Calculated properties

r2SCAN+rVV10 gives the reconstructed C54 TiSi2(001) slab with 7.7 S per nm² adsorbed (cell area 1.57 nm²) (remark: a rebuilt layer, which a real surface needn't reach; from a provisional projection) a mean ICOHP of the intact back bonds to Si, Ti before the modification (surface Si bonded to 1 S of the added atoms) of -2.73 eV and a mean ICOHP of the intact back bonds to Si, Ti after the modification (surface Si bonded to 1 S of the added atoms) of -2.16 eV.